Calculated properties

* N_ad on acac/Rh(111) with an acac areal density of 1.9 nm⁻², 1.57 nm² cell, acac: acetylacetonate: rev-vdW-DF2 minimum adsorbate–surface N–Rh distance 1.90 Å